Simulation summary

r²SCAN+rVV10 gives a free-standing fluorite (Fm-3m) CeO$_{2}$(100) slab with 6 cation layers (HF uptake: 3 per 29 Å² per face) (remark: not checked against measurements) a surface stress σ$_{s}$ parallel to the 5.43 Å side of the cell (+ tensile, − compressive) of 0.05 N/m, an in-plane surface stress normal to the 5.43 Å lattice vector (positive = tensile) of 0.11 N/m and a surface shear stress magnitude along the 5.43 Å cell vector of 0.08 N/m.